Computed values

formula, symmetry, theory, Bi-s weight at the VB edge [%]
Bi₂Se₃, "R3̄c, #167", DFT (r2SCAN), 11